First-principles data

DFT (r2SCAN) predicts that IrBS₃ [C2/m, No. 12] has a mean atomic volume of 15.1 Å³/atom.
DFT-PBE gives CoFeTi₂Sb₂ [I-42d, No. 122] a mean atomic volume of 17.3 Å³/atom.
hybrid DFT (HSE06) gives HfBaF₆ [Fm-3m, No. 225] a mean atomic volume of 24.4 Å³/atom.
DFT (r2SCAN) predicts that SnAg₂BaSe₄ [I222, No. 23] has a density of 5.71 g/cm³, a decomposition energy (negative if stable) of -40 meV atom⁻¹ and an E_coh of 3.51 eV/atom. Measurements on it find a density of 5.941 g/cm³ (orthorhombic, calculated from X-ray cell).
DFT (r2SCAN) gives Ti₃Na₄O₈ [F222, No. 22] a mean atomic volume of 11.0 Å³/atom.
DFT (r2SCAN) gives Fe₄Th₃Ge₄ [I4/mmm, No. 139] a largest atomic magnetic moment of 2.90 μB, a magnetisation μ0M of 0.00 T, a magnitude of the spin polarisation of the Fermi-level density of states of 0.0 % and an energy by which FM order is favored over the best competing order of -12 meV per magnetic atom.
r2SCAN+rVV10 predicts that Cs2Be2O(P2O7) [C2/m] has a density of 3.99 g/cm³, a decomposition energy (negative if stable) of 120 meV atom⁻¹ and an E_coh of 5.43 eV/atom.
DFT (r2SCAN) gives OsCrSr₂O₆ [I4/m, No. 87] a density of 7.19 g/cm³, a decomposition energy (negative if stable) of -78 meV atom⁻¹ and an E_coh of 5.65 eV/atom.
DFT (r2SCAN) predicts that Cu2Sb-type Mn₂Sb has a calculated band gap of 0.00 eV.
DFT (r2SCAN) gives BiNi₉ [P-3, No. 147] a mean atomic volume of 13.0 Å³/atom.
DFT (r2SCAN) predicts that CoRbO₂ [Cmcm, No. 63] has a mean atomic volume of 19.5 Å³/atom.
r2SCAN+U+V (U and V by linear response) gives Co2CrCl6 [Pnnm] (element: Cr) a largest magnetic moment on any atom calculated with r2SCAN+U+V of 3.51 μB.